the S3 Sn1 Sr2(001) surface (No. 15) (4.0 Å thick) was studied in optB88-vdW, where its ionisation energy equals 4.02 eV.